formula	space group	case	functional	result
tetragonal In3Ga2Al2P7	I-4m2	in the unit cell of In3Ga2Al2As7	hybrid DFT (HSE06)	average nearest-neighbor distance 2.519 Å; mean P-site bond distance (CN = 4) 2.541 Å
tetragonal Rb2NaInF6	I4/m	biaxially strained by +3.6% in the (110) plane, cell otherwise fixed	DFT-PBEsol	average nearest-neighbor distance 2.297 Å; shortest In nearest-neighbour distance 2.085 Å; distance from In to its farthest first-shell neighbor 2.102 Å
tetragonal MgCu	P4/mmm	in the unit cell of MgNi	DFT (r2SCAN)	average nearest-neighbor distance 2.613 Å; mean Cu-site bond distance (CN = 14) 2.785 Å
cubic CaFeO3	Pm-3m	in the unit cell of SrFeO3	DFT (r2SCAN)	average nearest-neighbor distance 2.072 Å; mean Ca-site bond distance (CN = 12) 2.706 Å
GeP	I4mm	on the lattice of SnP	DFT (r2SCAN)	average nearest-neighbor distance 2.466 Å; mean Ge-site bond distance (CN = 5) 2.711 Å
Tl2Te	C2/m	on the lattice of In2Te	DFT-PBEsol	average nearest-neighbor distance 3.105 Å; mean Tl-site bond distance (CN = 6) 3.211 Å
CsSnH	Ama2	+0.75% shear strain between [010] and [100]	hybrid DFT (HSE06)	average nearest-neighbor distance 2.166 Å; shortest H nearest-neighbour distance 1.798 Å; distance from H to its farthest first-shell neighbor 1.798 Å
Cd4Zn2Se2Te3S	P1	+2% biaxial strain in the (100) plane, other dimensions held	hybrid DFT (HSE06)	average nearest-neighbor distance 2.578 Å; shortest Zn nearest-neighbour distance 2.403 Å; distance from Zn to its farthest first-shell neighbor 2.735 Å
YTi2Al6	P6/mmm	on the lattice of YSc2Al6	DFT (r2SCAN)	average nearest-neighbor distance 2.693 Å; mean Ti-site bond distance (CN = 14) 3.094 Å
cubic MnCo2Al	Fm-3m	biaxially strained by +2.4% in the (111) plane, cell otherwise fixed	DFT (r2SCAN)	average nearest-neighbor distance 2.451 Å; shortest Al nearest-neighbour distance 2.451 Å; distance from Al to its farthest first-shell neighbor 2.504 Å
rhombohedral In2Al3P2Sb3	R3m	in the unit cell of In2Al3As2Sb3	DFT (r2SCAN)	average nearest-neighbor distance 2.589 Å; mean P-site bond distance (CN = 4) 2.583 Å
trigonal HfMo4Se10	P-3m1	in the unit cell of HfSn4Se10	r2SCAN+rVV10	average nearest-neighbor distance 2.632 Å
rhombohedral V6Nb	R-3	in the unit cell of Ta6Nb	DFT (r2SCAN)	average nearest-neighbor distance 2.633 Å; mean V-site bond distance (CN = 8) 2.846 Å
zinc-blende CdSe	F-43m	biaxially strained by -3% in the (110) plane, cell otherwise fixed	hybrid DFT (HSE06)	average nearest-neighbor distance 2.606 Å; shortest Cd nearest-neighbour distance 2.606 Å; distance from Cd to its farthest first-shell neighbor 2.610 Å
orthorhombic LaMn2Ge2N	Cmmm	biaxially strained by +2% in the (001) plane, cell otherwise fixed	DFT-PBEsol	average nearest-neighbor distance 2.317 Å; shortest La nearest-neighbour distance 2.758 Å; distance from La to its farthest first-shell neighbor 3.429 Å
Li2NaTaS4	P-42m	+4.5% biaxial strain in the (001) plane, other dimensions held	DFT (r2SCAN)	average nearest-neighbor distance 2.433 Å; shortest Li nearest-neighbour distance 2.603 Å; distance from Li to its farthest first-shell neighbor 2.603 Å